Calculated properties

1. monoclinic SrCaMnBiO$_6$ in Cm: GGA-PBEsol V/N 13 Å³ per atom
2. hexagonal TiMoSi in P$\bar{6}$2m, (10$\bar{1}$0)-oriented surface, film thickness 11.9 Å: HSE calculated VBM–CBM gap 0.0 eV
3. CoNiGe in Pmc21, (110) surface, 10.0 Å film: HISS calculated VBM–CBM gap 0.0 eV
4. Fe$_4$Pt$_2$Pd$_2$Ni, (100)-cut slab, approximately 11 Å thick, indexed in the ordered unit cell, with Ag on the outermost Pd sites: GGA-PBEsol (remark: doubtful) density of states within about 0.2 eV of the Fermi energy 0.848 states/eV per atom, near-E$_F$ spin polarization -50.73 %